Calculations on an O atom (neighbours Ga at 1.82 Å (which has 3 O), Zn at 1.98 Å (4 O), In at 2.14 Å (5 O); 2.84 Å from the defect) at an O vacancy (charge +1; the missing O was bonded to 1 In and 2 Ga; nearest metals Ga at 1.7 Å, In at 2.2 Å, Ga at 2.5 Å, Zn at 3.0 Å and Ga at 3.5 Å) in amorphous InGaZnO₄ with a low mass density of 5.53 g cm⁻³ with LAK on r²SCAN geometries (remark: not checked against measurements; a learned potential made the glass; it may ionize in a larger cell; this form is never the stable one in HSE06) yield an isotropic ¹⁷O hyperfine coupling of -34.7 MHz, a principal ¹⁷O hyperfine value (smallest in size) of -22.7 MHz, a principal ¹⁷O hyperfine value (middle in size) of -22.9 MHz and a principal ¹⁷O hyperfine value (largest in size) of -58.5 MHz.